Simulation summary

LuAgSb2 (space group P4/nmm, no. 129), (111) facet
functional: r2SCAN
surface energy per unit area: 0.71 J/m²